Computed values

Compound & Space group & System & Theory & Basal-plane ρλ [10⁻¹⁶ Ω m²] & ρ0λ along c [10⁻¹⁶ Ω m²] \\
\hline
hexagonal ZnPt & P6̄m2 & lattice fixed to that of LiPt & GGA-PBEsol & 7.146 & 6.477 \\